Formula; Case; Functional; Remark; Calculated centroid of the lowest majority-spin in-gap impurity band above the VBM [eV]; Calculated minimum energy of the lowest spin-majority impurity band in the band gap, measured from the valence band maximum [eV]; Calculated upper edge of the lowest impurity band for majority spin in the forbidden gap relative to the valence-band top [eV]; Occupancy f of the lowest majority-spin impurity band (IB) in the gap [%]; Localisation on the Mn atom of the lowest majority-spin in-gap impurity band [%]; Share on Mn's neighbours of the lowest majority-spin impurity band in the gap [%]
Si3Ge (P-4m2) with Mn on 2.08% of the Si sites (7.5×10²⁰ cm⁻³); ordered alloy, periodic array of neutral dopants, site beside 2 Si and 2 Ge, at the undoped r2SCAN lattice, site symmetry mm2, no spin-orbit coupling; HSE06 on r2SCAN geometries; "not checked against measurements; another form is close in energy, and other methods may prefer it; its carriers are neither clearly free nor bound; the valence band edge is ill-defined"; 0.14; -0.07; 0.48; 94; 18; 29